With DFT-PBE, we obtain for Ba3N (space group P63/mcm) (+1% uniaxial strain along [0001]) a mean atomic volume of 45.8 Å³ per atom. Calculations on Ge2LuO6Ta (space group Fm-3m, no. 225) with DFT (LDA) yield a density ρ of 7.528 g cm⁻³, a mean NN distance of 2.145 Å, a lattice constant a of 8.077 Å and an average of the 6 shortest interatomic distances from the Lu site of 2.089 Å. With DFT-PBEsol, we obtain for Li6O2ClBr (space group P4/mmm) (+1% biaxial strain in the (001) plane) a mean atomic volume of 11.9 Å³ per atom. Calculations on Ag2NiPd (space group Pmmm, no. 47) with RPBE yield a magnetic moment of 0.12 μB/atom. With optB88-vdW, we obtain for MoS2Se2Ta (space group P3m1, no. 156) a mean atomic volume of 20.7 Å³ per atom. With MACE-MPA-0 (machine-learned potential), we obtain for Rb3As5O9 (space group P31m) a mean atomic volume of 22.3 Å³ per atom. With DFT-PBEsol, we obtain for rocksalt BaTe (+3.6% uniaxial deformation along [001], cell otherwise fixed) (remark: without LO-TO splitting) a highest optical phonon frequency at Γ of 98 1/cm. With DFT-PBEsol, we obtain for a sheet of Sb2S3 (+4.8% uniaxial strain along a shortest lattice vector, other dimensions held) a total energy per atom referenced to zero strain of 13.90 meV/atom and a uniaxial membrane stress (negative in compression) of 3.499 N/m.